Within r2SCAN, TcFe4 [Fmmm] is found to have a net magnetization of 0.00 μB per atom. Within r2SCAN, the (011) surface of HfMoAl [Cmcm] is found to have a surface energy σ of 2.38 J m-2. Within r2SCAN, CoPt15Se16 [Fmmm] is found to have a calculated Eg of 0.06 eV. Within RPBE, dizirconium silicide [I4/mcm] (remark: −2.63 eV and −2.46 eV on other faces) is found to have a RPBE adsorption energy of Cl of -2.22 eV. Within r2SCAN, Th5Pb4 [P63/mcm] is found to have an atomic volume of 30.9 A^3/atom. Rh6CuIn5 [Cmmm] was studied in r2SCAN, where its shear modulus G equals 75 GPa and its E-modulus equals 197 GPa. A dilute Se solute in Nb4AlC3 MAX phase was studied in r2SCAN, where its E_sol(Se_C) equals 2.14 eV, its ΔH_sol(Se on C site) at saturation equals 3.61 eV and its relaxation volume of Se on the C site equals 14.8 Å3. Within r2SCAN, the Co_{i} defect in MgZr3O [Cmcm] is found to have a binding energy for single-Co insertion of -0.99 eV, a volume change on inserting one Co atom of 10.0 Å3 and a ΔM_tot of the cell on adding one Co atom of 1.09 Bohr magnetons. Within the study of a defect (r²SCAN+rVV10, against HSE06's band edges), the Li_{i} defect in HgGaSbTe [R3m] is found to have an E_f(defect) at EF = (EV + EC)/2 for the most favorable chemical potentials of 0.45 eV and a ΔEf of the interstitial (EF at mid-gap, μ of the pure element) of -1.17 eV. TaMnPt6 [P4/mmm] was studied in r2SCAN, where its formation energy per atom equals -0.68 eV atom⁻¹. RuGa2 [Fddd] was studied in a search for surface states (r²SCAN) (remark: may differ on a face or cut of like energy), where its calculated energy range of the band gap covered by surface states equals 0.27 eV. Ni16Ti7SbO32 [P-43m] was studied in PBEsol, where its atomic volume equals 10.2 A^3/atom. Within HSE06, KNa2Sb [Fm-3m] is found to have a calculated minimum direct band gap of 1.50 eV. When it is measured, the band gap is 1.0 eV. CaHf4N6 [Cmcm] was studied in r2SCAN, where its net magnetization equals 0.00 μB per atom. Within r2SCAN, Hf2ZrC3 [P-3m1] is found to have a density of 10.57 g/cm³, an energy above the convex hull of competing phases of 2 meV/atom, an energy of cohesion of 7.96 eV atom⁻¹ and a N(EF) of 0.12 per eV per atom. Within r2SCAN, Sc2InC [P63/mmc] is found to have a shear modulus G of 61 GPa and an E-modulus of 150 GPa. a (1 1 0)-oriented Ta5Mo4Fe surface [P4/mmm] (slab: large) was studied in learned potential, on a structure that it relaxed and DFT didn't, where its machine-learning force field (MLFF) adsorption energy ΔE_ads of H at a geometry relaxed only with the MLFF equals -0.93 eV, its OH adsorption energy E_ads by machine-learned force field (MLFF-optimised geometry, not re-optimised with DFT) equals -1.743 eV and its MLIP adsorption energy of H relative to that of OH (MLIP-relaxed structure, no DFT relaxation) equals 0.81 eV. Within r2SCAN, VFeSb [F-43m] is found to have a largest atomic magnetic moment of 1.82 Bohr magnetons, a magnetization of 0.00 T and a spin polarization ratio at the Fermi energy (absolute value) of 97 %. Within r²SCAN+U, a (0001)-oriented BaSrFe4O8 surface [P-31m] is found to have a surface energy σ of 0.93 J m-2. Cs2Mg3SnP4 [Ibam] was studied in r2SCAN, where its shear modulus G equals 18 GPa and its E-modulus equals 45 GPa. Ta3Ni4 [I4/mmm] was studied in r2SCAN, where its density equals 13.49 g/cm³, its energy above the convex hull of competing phases equals 30 meV/atom, its energy of cohesion equals 6.34 eV atom⁻¹ and its N(EF) equals 0.47 per eV per atom. Ca6RuO7(OH) [I4mm] was studied in r2SCAN, where its density equals 3.70 g/cm³ and its energy of cohesion equals 5.37 eV atom⁻¹. a (1 0 2)-oriented Cu2AlBSe4 surface [I-4] was studied in r2SCAN, where its surface energy σ equals 0.45 J m-2. rock-salt scandium monosulfide was studied in PBEsol, where its weighted surface energy of the Wulff shape equals 0.60 J m-2, its relative area of the most exposed facet family in the Wulff construction equals 100 %, its Wulff shape flatness equals 1, its elongation of the equilibrium crystal shape equals 1 and its formation energy of a 5 nm nanoparticle equals -1.914 eV atom⁻¹. a (1 1 2)-oriented aluminum phosphate surface [I-4] was studied in r²SCAN+rVV10 (remark: edges about 1.4 eV deeper on a face of like energy), where its electron affinity (semilocal DFT) equals 2.64 eV and its ionization potential (semilocal DFT) equals 9.14 eV. Within r2SCAN, a (0001)-oriented Zr2InN surface [P63/mmc] (remark: on the Zr side of (0001), with the saddle 2.11 eV below the gas) is found to have a DFT-r2SCAN reaction barrier for N2 dissociation starting from the free molecule and clean surface of 0.00 eV. Within r2SCAN, BiNi2O4 [Fd-3m] is found to have a density of 7.76 g/cm³, an energy above the convex hull of competing phases of 87 meV/atom, an energy of cohesion of 4.38 eV atom⁻¹ and a N(EF) of 0.31 per eV per atom. Zr4SiN2 [Cmcm] (temperature: 1600) was studied in PET-MAD, by classical dynamics at 300 K, where its linear CTE at 300 K (MD, universal potential) equals 9.7 ppm/K. Within r2SCAN, a neutral O vacancy in Sr10MnRu4O20 [I4/mmm] (O-rich) is found to have a formation enthalpy of 2.82 eV. a (1 0 0)-oriented LiTi2S4 surface [C2/m] was studied in r2SCAN, where its E_vac − EF equals 3.21 eV. Ba3CuAg [P21/m] was studied in r²SCAN+rVV10, where its density equals 4.55 g/cm³, its energy above the convex hull of competing phases equals 52 meV/atom, its energy of cohesion equals 2.84 eV atom⁻¹ and its N(EF) equals 0.69 per eV per atom. Within r²SCAN+rVV10, sodalite-type Cd4Al6O12Te is found to have an energy separation to the next conduction band at the CBM of 2.53 eV, a smallest energy separation to the next band among states near the valence band maximum of 0.00 eV, a smallest principal effective mass of holes of 11.28 m₀, a highest hole effective mass in any crystal direction of 11.28 m₀, an energy separation between the VBM and the opposite-spin valence band edge of 0.00 eV and a vertical energy spacing from the valence band edge to the next band below of 0.02 eV.